First-principles data

At the PBEsol on HSE06 geometries level, the Se-Sb pair (Se_Si–Sb_Si) in Si (charge 0, spin 1/2, about C3v symmetry, nucleus: Si with 4 Si at 2.34 to 2.36 Å, 5.79 Å from the atom with the most spin, mean of 3 alike) (remark: probably depends on the cell's size; the isotropic part lacks core polarization) shows a ²⁹Si isotropic hyperfine coupling constant of -21.2 MHz and an anisotropic ²⁹Si hyperfine constant b (A∥ = a + 2b) of -0.48 MHz.
At the HSE06 hybrid DFT level, the F-S pair (F_i–S_C) in 4H-SiC (4H polytype, charge 0, spin 1/2, on the hexagonal site of C, about Cs symmetry, nucleus: Si with 3 C at 1.84 to 1.85 Å and 1 S at 2.16 Å, with the most spin) (remark: probably depends on the cell's size; the isotropic part lacks core polarization) shows a ²⁹Si isotropic hyperfine coupling constant of -41.7 MHz and an anisotropic ²⁹Si hyperfine constant b (A∥ = a + 2b) of -20.9 MHz.